Bi$_2$Sb$_2$SeTe$_2$S$_3$, 2D sheet by PBE -> electron affinity 4.94 eV
Sn$_3$MgO$_4$, 2D sheet, isotropic in-plane strain of -0.75% by PBEsol (remark: doubtful) -> electron affinity 2.14 eV